Computed values

* orthorhombic Hf2MoN in Immm, #71: HSE06 electronic density of states near the Fermi level (within about 0.2 eV) 0.532 states/eV per atom, average Fermi velocity 3.560 10⁵ m/s
* rhombohedral ordered Hg0.4Cd0.6S0.8Se0.2 in R3m, #160, +3% biaxial strain in the (0001) plane, other dimensions held: Stillinger-Weber (force field) E_strain 20.00 meV atom⁻¹, average in-plane stress (tensile positive) 3.958 GPa
* BaMnWO6 in P312, +2% uniaxial strain along [11-20]: r²SCAN magnetization M 0.33 μ_B/atom
* Mo3Rh2Co in P-6m2, at 4 GPa: PBEsol (remark: without LO-TO splitting) maximum zone-center phonon frequency (no LO-TO splitting) 251 cm^-1